Calculations on Bi at the fcc Al Σ9 (221)[1-10] symmetric tilt GB (substituting for Al 2.5 Å from the boundary plane, one solute atom per 0.96 nm²) with r2SCAN (remark: this method missed its lab check) yield a segregation energy from a substitutional site in bulk Al (negative if bound) of -0.56 eV.